{"formula": "Ba2GeTe2Se2", "sg": "Pnma", "xc": "r2SCAN+rVV10", "calculated band gap Eg [eV]": 1.36}
{"formula": "ordered ZnTe₀.₅Se₀.₅", "sg": "I4̄2d", "xc": "evGW0", "calculated band gap Eg [eV]": 2.71, "expt.": "ZnTe0.5Se0.5 (alloy, F-43m): band gap 2.12 eV"}